First-principles data

Compound  System  Method  Remark  Result
reaction Mo(CH2CHCH2)Cp(CO)2* + O* → Mo(cyclo[CCHCHCHCH])(CH2CHCH2)(CO)2* + OH* on Mo(111)  -  optB88-vdW//rev-vdW-DF2  this method puts whole depositions too far uphill  ΔE_rxn (species adsorbed separately) -0.50 eV
dissociation of adsorbed cyclo[C(CHC)CH(O)CHCHCHCH] into cyclo[C(CHC)CH(O)CHCCHCH]* and H* on Ru(10-11)  -  RPBE//rev-vdW-DF2  not checked against measurements  ΔE_rxn (species adsorbed separately) -0.07 eV
silanol-terminated SiO2(101) in the α-cristobalite structure, α_OH = 4.9 OH/nm² (single silanols only)  reaction O-Sn(NMe2)3* + O → O-Sn(NMe2)2(NMeCH2)* + OH (hydrogen abstraction by a radical; following O-H* + Sn(NMe2)4 → O-Sn(NMe2)3* + HNMe2; the grafted Sn is bonded to one O of the surface), slab model with a 1.63 nm² lateral cell  rev-vdW-DF2//r2SCAN+rVV10  not checked against measurements  E_rxn at the most stable site found (separated products vs. separated reactants) -0.76 eV
Cu(111) (clean surface)  reaction AlMe3 → AlMe2* + Me* (AlMe3 = trimethylaluminium) at a full inhibitor layer of acetic acid (bound by AcOH → C2H3O2* + ½ H2; 6.7 per nm²), 1.48 nm² of surface per supercell  optB88-vdW//r2SCAN+rVV10  not checked against measurements; the inhibitors move aside, over an unknown barrier  reaction energy from the separated reactants to the adsorbed products -1.52 eV